First-principles data

With r²SCAN, we obtain for In$_5$BP$_6$ (No. 12) (at 20 GPa) a density of electronic states g(E) within roughly 0.4 eV on either side of the Fermi level of 0.302 states/eV per atom.